The etch step (*O)2Si(OH)2 + H2O(g) + H2O(g) → (*O)Si(OH)3 + *OH + H2O(g) (H2O breaking the Si-O back bond, with a second H2O as the proton's relay; once the site has reacted with 1 H2O) on OH-terminated α-cristobalite SiO2(101) (4.9 single silanols/nm²) (1.63 nm² surface cell) was studied in rev-vdW-DF2//r²SCAN+rVV10 (remark: not checked against measurements), where its total binding energy of the two co-adsorbed molecules before reaction (negative if bound) equals -1.36 eV, its net reaction energy including product desorption, relative to the separated reactants equals -0.14 eV, its ΔE (separated reactants → separated products, best site) equals -0.29 eV, its energy of reaction from the isolated reactants to the adsorbed products, without desorption equals -0.78 eV and its desorption energy of the product molecule equals 0.63 eV.